| compound | space group | system | method | remark | cell spin magnetic moment [μB] | highest spin moment of any atom [μB] |
|---|---|---|---|---|---|---|
| inverse perovskite barium lithium fluoride | - | neutral F_i, 40-atom cell | PBE | - | 1 | 0.376 |
| ordered Ga0.5Al1.5O3 | R3, no. 146 | Cd_Ga, 1 in 4 | LDA | doubtful: a missing or small moment may come from starting with too little spin, or none | 0.000 | 0.000 |
| H2MnO2 | C2/m, no. 12 | Bi_Mn, 1 in 6 | r2SCAN+rVV10 | - | 4 | 4.566 |
| Mg5ZnO6 | Cmmm | neutral Mg vacancy (site 3 of 3), 24-atom cell | PBEsol | doubtful: the moment doesn't fit the electron count, so bands are partly filled on this k-mesh | 1.107 | 0.133 |